According to r2SCAN, BaSrTlInI6 (R3) (remark: doubtful) has a me* of 1.08 m_0. According to LDA, cubic TiNb (Pm-3m, cubic) has a N(E) within ~0.2 eV of EF of 2.012 states/eV per atom and a Fermi-surface average of vF of 3.799 10⁵ m/s.